Computed values

| compound | system | theory | remark | result |
|---|---|---|---|---|
| the reaction Hf(CH3O)(MeCp)2(CH3)(NH3)* → Hf(CH3O)(MeCp)2(NH3)* + CH3* on Hf/N-terminated HfN(100) | - | harmonic transition-state theory on rev-vdW-DF2 | this method missed its lab check on barriers | log10 of the forward rate constant in s⁻¹ (200 °C) -0.7; log10 of the forward rate constant in s⁻¹ (300 °C) 1.7; log10 of the forward rate constant in s⁻¹ (400 °C) 3.3; log10 of the backward rate constant in s⁻¹ (300 °C, per site at unit coverages) 4.1 |
| the reaction SiH4* + Cl* → SiH3* + HCl* on Si-terminated CoSi2(111) precovered with 9.9 Cl per nm² | 1.12 nm² cell | harmonic transition-state theory on optB88-vdW//rev-vdW-DF2 | the same calculation in rev-vdW-DF2 missed its lab check on clean surfaces' barriers; the surface itself rearranges; the layer rearranges into a lower form than its reference; the layer has a lower arrangement that the search missed; the barrier may be too high, as the path starts above the reactants' lowest state; the layer rearranges into a higher form than its reference, and a lower one may exist; may include a further rebuilding of the surface | log10 of the forward rate constant in s⁻¹ (200 °C, per site at unit coverages) -17.2; log10 of the forward rate constant in s⁻¹ (300 °C, per site at unit coverages) -12.4; log10 of the forward rate constant in s⁻¹ (400 °C, per site at unit coverages) -9.1 |
| dissociation of adsorbed COOH into adsorbed COH and O on Rh(100) | - | harmonic transition-state theory on RPBE//rev-vdW-DF2 | - | log10 of the forward rate constant in s⁻¹ (200 °C) 2.6; log10 of the forward rate constant in s⁻¹ (300 °C) 4.5; log10 of the forward rate constant in s⁻¹ (400 °C) 5.8; log10 of the backward rate constant in s⁻¹ (300 °C, per site at unit coverages) 3.8 |
| C2H4(a) → CH2CH(a) + H(a) on the Al-terminated (10-11) face of Ni2Al3 | - | harmonic transition-state theory on optB88-vdW//rev-vdW-DF2 | the same calculation in rev-vdW-DF2 missed its lab check on barriers | log10 of the forward rate constant in s⁻¹ (200 °C) 0.0; log10 of the forward rate constant in s⁻¹ (300 °C) 2.3; log10 of the forward rate constant in s⁻¹ (400 °C) 3.9; log10 of the backward rate constant in s⁻¹ (300 °C, per site at unit coverages) 4.4; log10 of the reaction probability per collision from the gas (300 °C) -0.2 |
| the reaction MoBr4* → MoBr3* + Br* on Mo(110) precovered with 10.7 NH per nm² | 1.12 nm² cell | harmonic transition-state theory on RPBE//rev-vdW-DF2 | an adsorbed state may be short-lived; may be too fast, as any rise to the separated fragments isn't counted | log10 of the forward rate constant in s⁻¹ (200 °C) 12.2; log10 of the forward rate constant in s⁻¹ (300 °C) 12.2; log10 of the forward rate constant in s⁻¹ (400 °C) 12.2 |
| reaction Sc(CH3)Cp2* → ScCp2* + CH3* on Al/Sc-terminated Al3Sc(111) | - | harmonic transition-state theory on r²SCAN+rVV10//rev-vdW-DF2 | the same calculation in rev-vdW-DF2 missed its lab check on barriers; an adsorbate's ring lies on the surface, and has nearly left its metal | log10 of the forward rate constant in s⁻¹ (200 °C) 10.7; log10 of the forward rate constant in s⁻¹ (300 °C) 11.2; log10 of the forward rate constant in s⁻¹ (400 °C) 11.5 |
| Al–Cl bond cleavage (Al(CH3CH(CH2)CH3)2Cl* → Al(CH3CH(CH2)CH3)2* + Cl*) on the Al/Ru termination of RuAl(110) | - | harmonic transition-state theory on optB88-vdW//rev-vdW-DF2 | the same calculation in rev-vdW-DF2 missed its lab check on barriers | log10 of the forward rate constant in s⁻¹ (200 °C) 9.3; log10 of the forward rate constant in s⁻¹ (300 °C) 9.9; log10 of the forward rate constant in s⁻¹ (400 °C) 10.4; log10 of the backward rate constant in s⁻¹ (300 °C, per site at unit coverages) 11.2; log10 of the reaction probability per collision from the gas (300 °C) 0.0 |
| TiF4* + H* → TiF3* + HF* on Al3Ti(110) (Al termination, precovered with 17.1 H per nm²) | simulation cell of 1.4 nm² in the surface plane | harmonic transition-state theory on RPBE//rev-vdW-DF2 | the layer rearranges into a higher form than its reference, and a lower one may exist; the search may have missed a lower arrangement of the layer; the barrier may be too low, as DFT didn't follow the whole path; a lower path may have been missed; a lower minimum lies just before the saddle; only an estimate, as no saddle converged; may be too fast, as any rise to the separated fragments isn't counted | log10 of the forward rate constant in s⁻¹ (200 °C, per site at unit coverages) -11.4; log10 of the forward rate constant in s⁻¹ (300 °C, per site at unit coverages) -7.2; log10 of the forward rate constant in s⁻¹ (400 °C, per site at unit coverages) -4.2 |
| reaction dmap* → CH3N(CH3)CH2C(CH3)O* + H* on Ni/Si-terminated NiSi(111) precovered with 10.4 O per nm² | 1.16 nm² cell, dmap: 1-dimethylamino-2-propoxide | harmonic transition-state theory on optB88-vdW//rev-vdW-DF2 | the same calculation in rev-vdW-DF2 missed its lab check on clean surfaces' barriers; the surface itself rearranges; the layer rearranges into a lower form than its reference; the layer has a lower arrangement that the search missed; counts from the reactant's rearranged layer; the search may have missed a lower arrangement of the layer; may include a further rebuilding of the surface | log10 of the forward rate constant in s⁻¹ (200 °C) -4.7; log10 of the forward rate constant in s⁻¹ (300 °C) -1.5; log10 of the forward rate constant in s⁻¹ (400 °C) 0.7 |
| Ti(CH3CH(CH3)O)4(ads) → Ti(CH3CH(CH3)O)3(ads) + CH3CH(CH3)O(ads) on C54-TiSi2(111) (Si termination) precovered with 4.4 I atoms per nm² | simulation cell of 1.82 nm² in the surface plane | harmonic transition-state theory on optB88-vdW//rev-vdW-DF2 | the same calculation in rev-vdW-DF2 missed its lab check on clean surfaces' barriers; the surface itself rearranges; the layer rearranges into a higher form than its reference, and a lower one may exist; only an estimate, as no saddle converged; may be too fast, as any rise to the separated fragments isn't counted | log10 of the forward rate constant in s⁻¹ (200 °C) 1.8; log10 of the forward rate constant in s⁻¹ (300 °C) 3.0; log10 of the forward rate constant in s⁻¹ (400 °C) 3.9 |
| reaction Ru(C2H5)Cp(CO)2* → Ru(C2H5)(CO)2* + (Cp)* on Ru(0001) precovered with 10.1 H per nm² | simulation cell of 1.59 nm² in the surface plane | harmonic transition-state theory on optB88-vdW//rev-vdW-DF2 | the same calculation in rev-vdW-DF2 missed its lab check on clean surfaces' barriers; the barrier may be too high, as the path starts above the reactants' lowest state; the search may have missed a lower arrangement of the layer; DFT didn't follow the whole path; may be too fast, as any rise to the separated fragments isn't counted | log10 of the forward rate constant in s⁻¹ (200 °C) -1.8; log10 of the forward rate constant in s⁻¹ (300 °C) 0.7; log10 of the forward rate constant in s⁻¹ (400 °C) 2.5; log10 of the reaction probability per collision from the gas (300 °C, if the layer doesn't block it) 0.0 |
| SiCl4* → SiCl3* + Cl* on Co/Si-terminated CoSi(100) with 0.6 iPr-dad per nm² | 1.56 nm² cell, iPr-dad: 1,4-diisopropyl-1,4-diazabutadiene | harmonic transition-state theory on r²SCAN+rVV10//rev-vdW-DF2 | the same calculation in rev-vdW-DF2 missed its lab check on clean surfaces' barriers; DFT didn't follow the whole path; the slab's lower magnetic state isn't used; may be too fast, as any rise to the separated fragments isn't counted | log10 of the forward rate constant in s⁻¹ (200 °C) 9.1; log10 of the forward rate constant in s⁻¹ (300 °C) 9.7; log10 of the forward rate constant in s⁻¹ (400 °C) 10.1 |